DFT results

Calculations on the band of the torsion of OH bonded to Si (mixed with the motion of the slab's own bonds; skeletal bend at Si bonded to four O; the higher in wavenumber of 2 such; one mode per cell) at the reacting site after the step O-H* + SiMe3(OEt) → O-SiMe2(OEt)* + CH4 on a-SiO2 with 4.1 surface OH sites per nm² (simulation cell of 1.5 nm²) with rev-vdW-DF2 (remark: such values missed their lab check in r2SCAN+rVV10; one small patch, and a learned potential made the glass; the product may have lower forms; less sure, as it couples to atoms that were held) yield a ν̃_harm of 785 cm-1.